formula, space group, system, functional, remark, result
"hydroxylated α-cristobalite SiO2(101) (single silanols, 4.9 OH/nm²)", -, "reaction Si-O-H* + LaCp3 → Si-O-La(C5H5)2* + CpH (next cycle's ligand exchange; following O-H* + SiCl4 → O-SiCl3* + HCl and then O-SiCl3* + H2O → O-SiCl2(OH)* + HCl and then O-SiCl2(OH)* + H2O → O-SiCl(OH)2* + HCl and then O-SiCl(OH)2* + H2O → O-Si(OH)3* + HCl; the grafted Si is bonded to one O of the surface), periodic cell with a 1.63 nm² cross section", r²SCAN+rVV10, not checked against measurements, "E_ads before reaction (negative = bound) -1.46 eV; reaction energy after byproduct desorption, relative to the separated reactants -0.37 eV; energy of reaction ΔEr at the most favourable site studied (reactants and products both separated) -0.89 eV; relative energy of the adsorbed product state before desorption (separated reactants = 0) -1.16 eV; ΔE_des (gaseous product) 0.79 eV"
gallium nitride, -, "gallium-site cadmium neighboring gallium-site indium (CdGa–InGa), charge +1, spin 1, about C1 symmetry, nucleus: Ga with 4 N at 1.93 to 1.95 Å, 5.19 Å from the atom with the most spin", DD-PBE0 on HSE06 geometries, the isotropic part lacks core polarization, ⁶⁹Ga isotropic hyperfine coupling -39.7 MHz; ⁶⁹Ga anisotropic hyperfine parameter b (A∥ = a + 2b) 0.94 MHz
SiC, F-43m, "V on Si's site at the Si core of the 90° Shockley partial, Burgers vector 1/6⟨112⟩, line along ⟨110⟩, glide plane (111), core structure: glide set, with the double-period reconstruction, one defect per 12.3 Å of line", HSE06 on r²SCAN geometries, the same calculation in r2SCAN missed its lab check in Si, "defect–dislocation interaction energy, attraction counted as positive, Fermi energy 0.64 eV above the valence band edge 1.12 eV; defect–dislocation interaction energy, attraction counted as positive, Fermi energy 2.23 eV above the valence band edge 1.08 eV"
aqueous cleavage of the Si-H bond of Si(CH3)3-H (a cluster model of hydrogen-rich SiC or SiCO) by F⁻, -, "with 3 extra explicit water molecules and 1 M etchant, via an associative route other than the lowest route identified", LC-ωPBE-D3(BJ)/SMD//B3LYP-D4, this method missed its lab check, largest free energy barrier at 25 °C measured from the reactants or any preceding minimum 124.3 kJ/mol
β-Si3N4(0001) with 6.0 NH2 and 6.0 NH per nm², -, "band of the scissor of NH2 bonded to Hf (mixed with the scissor of NH2 bonded to Hf and Si; 3 modes per cell) at the reacting site before the step N-H* + N-Hf(NH2)3* → (N)2Hf(NH2)2* + NH3 (earlier: HfCl4 binds at N-H and loses Cl as HCl, then NH3 replaces the grafted group's Cl with NH2, releasing HCl (three times)), 1.5 nm² cell", PBEsol, such values missed their lab check in r2SCAN+rVV10, harmonic band position averaged over modes with intensities as weights 1475 cm^-1
reaction (EtCp)* → cyclo[C(CHCH3)CHCHCHCH]* + H* on Co/Si-terminated CoSi2(110), -, -, harmonic transition-state theory on optB88-vdW//rev-vdW-DF2, the same calculation in rev-vdW-DF2 missed its lab check on barriers, "log10 kf(200 °C) in s⁻¹ 10.4; log10 kf(300 °C) in s⁻¹ 10.5; log10 kf(400 °C) in s⁻¹ 10.6; log10(k_rev/s⁻¹) at 300 °C, per site at unit coverages 9.5"
clean AlN(10-10), -, "neutral Sn atom on Al's site, 1.23 nm² cell", r²SCAN+rVV10, "this method missed its lab check; the reference's carrier lies at the surface, so it depends on that one's depth", "total-energy difference E_surface layer − E_6th layer -2.77 eV; segregation energy from the sixth atomic layer to the second atomic layer, negative if favourable -1.00 eV; ΔE_seg(L6→L3), negative for favourable segregation -0.44 eV; segregation energy from the sixth to the fourth atomic layer, negative if favourable -0.40 eV"
amorphous In-Zn oxide (In:Zn = 1:5), -, "O atom (bonded to 4 Zn at 1.94 to 2.06 Å), defect-free, quenched sample 4", r²SCAN with semicore states, such values missed their lab check; a learned potential made the glass, ¹⁷O quadrupolar coupling constant C_Q -1.62 MHz
amorphous In-Ga-Zn oxide (In:Ga:Zn = 1:2:1), -, "O atom (bonded to 1 In, 1 Ga and 1 Zn at 1.81 to 2.25 Å), defect-free, quenched sample 7", r²SCAN with semicore states, such values missed their lab check; a learned potential made the glass, ¹⁷O quadrupolar coupling constant C_Q 5.79 MHz
TMSDMA on the clean Ni(100) surface, -, molecularly adsorbed at 1.04 per nm², rev-vdW-DF2, -, minimum N-Ni distance between adsorbate N and surface Ni 2.15 Å
"amorphous mixed oxide of indium, gallium and zinc in the atomic proportions 3:2:1", -, "O atom (neighbours In at 2.09 Å (which has 5 O), In at 2.09 Å (5 O), Zn at 2.17 Å (5 O), In at 2.39 Å (7 O)), pristine structure from quench run 6, 1 eV line broadening, absolute energy scale set by the measured peak of ZnO", r²SCAN with half a core hole, such values missed their lab check; a learned potential made the glass, photon energy of the 5th of 5 absorption maxima at the oxygen K edge 545.7 eV
distorted form of the adsorbate-free c-TaN(100) surface, -, "intact adsorbed H2S, θ = 0.65 nm⁻²", r²SCAN on r²SCAN+rVV10 geometries, "the thin slab distorts; the surface is metastable, as it has a lower form; at best metastable, as a reacted form is lower", WF after adsorption 3.02 eV
amorphous In-Ga-Zn oxide (In:Ga:Zn = 1:4:1), -, "Ga atom (neighbours O at 1.91, 1.96 and 1.96 Å; H at 1.67 Å; nearest metal Ga at 2.64 Å; 1.67 Å from the defect) at an O vacancy with one H 2.2 Å away (charge 0; as H on metal; the missing O was bonded to 3 Ga; the metals nearest to the vacant site are Ga at 1.6 Å, Ga at 1.7 Å, Ga at 2.4 Å, Ga at 3.7 Å and Ga at 3.7 Å)", r2SCAN, not checked against measurements; a learned potential made the glass; this method's Ga and In couplings were 30 to 70% too small in two measured radicals; the isotropic part lacks core polarization; this form is never the stable one in HSE06, ⁶⁹Ga isotropic hyperfine coupling constant -147 MHz; smallest-magnitude principal value of the ⁶⁹Ga hyperfine tensor -32.0 MHz; intermediate-magnitude ⁶⁹Ga A-tensor principal component -205 MHz; ⁶⁹Ga hyperfine tensor eigenvalue of greatest magnitude -206 MHz
interstitial O near the interface of amorphous Al2O3 on amorphous In3GaZn2O8, -, "1.3 Å into the amorphous Al2O3 from interface 1, bonded to 2 O at charge +2, bonded to 3 Al at charge -2", HISS, one site in one model; includes a wider rearrangement of the stack; the defect moves or rebonds away from this site; not converged with the cell's size; its depth differs with its charge; the same calculation in HSE06 missed its lab check, "Hubbard U of the defect level, U_eff, with q = 0 as the middle charge state 0.90 eV; Hubbard U of the defect level, U_eff, with q = -1 as the middle charge state -1.15 eV"
α-Al2O3, R-3c, "Hf on Al's site next to interstitial H, charge +1, spin 1/2, about C1 symmetry, nucleus: Al with 6 O at 1.89 to 1.93 Å and 1 H at 1.93 Å, 1.93 Å from the atom with the most spin", HSE06, this charge is never the stable one; the isotropic part lacks core polarization, smallest-magnitude principal component of A(²⁷Al) -16.4 MHz; intermediate-magnitude principal value of the ²⁷Al hyperfine tensor -18.7 MHz; largest-magnitude principal value of the ²⁷Al hyperfine tensor -18.7 MHz
amorphous Ga-Zn oxide (Ga:Zn = 1:2), -, "O atom (bonded to 2 Ga and 1 Zn; 2.89 Å from the defect) at interstitial H (charge -1; as a hydroxyl; nearest metals Ga at 2.4 Å, Zn at 2.5 Å, Zn at 2.5 Å, Zn at 2.7 Å and Zn at 2.7 Å)", r2SCAN, "not checked against measurements; a learned potential made the glass; metals trap two of the electrons, and in HSE06 such forms are almost never as stable as charge +1; includes a lasting rearrangement of the glass; without the cell's charged background, about 0.2 eV higher per unit of positive charge; with the core hole its sign may differ", "O 1s binding energy shift in the initial-state approximation, relative to the O mean in the pristine film -0.22 eV; initial-state O 1s core-level binding energy shift relative to the same atom in the defect-free structure 0.41 eV"
Ga-Zn-O in the amorphous phase (Ga:Zn at. ratio 1:5), -, "O atom (neighbours Ga at 1.91 Å (which has 3 O), Zn at 2.00 Å (4 O), Zn at 2.00 Å (4 O), Zn at 2.17 Å (4 O); 2.48 Å from the defect) at an O vacancy (charge 0; the missing O was bonded to 1 Ga and 3 Zn; nearest metals Ga at 1.4 Å, Zn at 1.7 Å, Zn at 2.0 Å, Zn at 2.3 Å and Zn at 3.4 Å)", r2SCAN, not checked against measurements; a learned potential made the glass; with the core hole its sign may differ, "O 1s binding energy shift in the initial-state approximation, relative to the O mean in the pristine film 0.35 eV; initial-state O 1s core-level binding energy shift relative to the same atom in the defect-free structure 0.71 eV"
cubic Sc2O3, Ia-3, "N on O's site next to Zr on Sc's site, in its lowest form at each charge", HSE06, the supercell may bias an open shell's anisotropy; not checked against measurements, "lowest (most negative or least positive) strain derivative of the formation energy among defect orientations, (001) biaxial tension, charge state +1, Fermi level at the valence band maximum -70 meV/%; max. slope of formation energy vs. (001) biaxial tensile strain across orientational variants of the defect, q = +1, EF = VBM -34 meV/%; dE_f/dε for uniaxial stress ∥ [110] (ε > 0 in tension, q = +1, EF = E_VBM, min. over orientations) -34 meV/%; max. dE_f/dε over orientations (uniaxial stress ∥ [110], tensile ε > 0, q = +1, EF = E_VBM) -11 meV/%"
1L-WSe2, -, "one impact of a neutral 25 eV Ar atom, impact along the surface normal, target point offset 0.1 Å from the center of the largest top-layer opening, initial lateral distances 1.81 and 1.94 Å to top Se atoms, substrate temperature 0 K, depths referenced to the highest host atom, positive inward", r²SCAN molecular dynamics, "one trajectory, not a mean", change in potential energy ΔU at t = 38.2 fs 16.09 eV; change in potential energy ΔU at t = 81.4 fs 15.79 eV; change in potential energy ΔU at t = 114.5 fs 19.75 eV; change in potential energy ΔU at t = 135.7 fs 18.63 eV; change in potential energy ΔU at t = 165.3 fs 11.60 eV; change in potential energy ΔU at t = 178.7 fs 9.74 eV
cuprite (cuprous oxide), -, "copper-site zinc neighboring hydrogen at an interstitial site (Zn_{Cu}–H_{i}), ground-state structure at each charge state q", r2SCAN, the supercell may bias an open shell's anisotropy; not checked against measurements, "lowest diagonal component of the elastic dipole tensor in its principal axes, for charge state +1 and a Fermi level at the valence band edge (positive if it swells the crystal) 2.0 eV; middle eigenvalue of the elastic dipole tensor, charge state +1, EF at the valence band maximum (positive for lattice expansion) 2.8 eV; highest principal component of the elastic dipole tensor, P_max (charge state +1, Fermi level at the valence band maximum, positive for expansion of the host) 4.2 eV"
V dopant at the coincident-lattice interphase boundary between Cu(111) and body-centred cubic Ta(110), -, "one solute per 0.78 nm² of interface, lattice-matched at 14:10 surface cells with a 10.2° twist, mismatch strain of 3.1% and -2.7% taken up by Ta", r2SCAN, "not checked against measurements; an idealized interface, with no sites tried inside the Ta", "segregation energy at the most stable site, relative to a substitutional site in bulk Cu (negative = favorable segregation) -0.48 eV"
"alpha-AlF3 (01-12), 5-fold coordinated site", -, "ligand transfer F* + Zn(C2H5)2 → C2H5* + ZnF(C2H5), which hands C2H5 to a top Al atom (originally bonded to 5 F), lateral cell area of 1.92 nm²", rev-vdW-DF2//r²SCAN+rVV10, r2SCAN+rVV10 missed its lab check on barriers; a lower path may exist, E(TS) − E(adsorbed state) 0.68 eV; transition state energy with respect to the separated reactants -0.30 eV; reverse reaction barrier with the products still adsorbed 0.06 eV
"(0001)-cut slab of B4 (wurtzite, P63mc) ZnO with 7 cationic layers and vacuum on both sides", -, "2×2 cell, with 2 × (OH⁻ added on the positive face and H⁺ added on the negative face), doped with 1 Ga for Zn and 1 N for O per 36 Å² cell, dopants in the outermost cation layer at the polarization's negative face", one-shot HSE06 on r²SCAN+rVV10 orbitals and geometries, the same calculation in r2SCAN+rVV10 missed its lab check, "Ga segregation energy from the middle of the slab, negative values favourable -1.303 eV per Ga"
"Sc,Mo-codoped polar orthorhombic Hf0.5Zr0.5O2 (Pca2₁) with 12.5% Sc and 6.25% Mo on the cation sites", -, "zero stress, one Hf13Zr13Sc4Mo2O64 SQS supercell, best unconstrained minimum-energy path found for switching 32 f.u.", r²SCAN+rVV10, not checked against measurements, polarisation switching barrier 26.4 meV per formula unit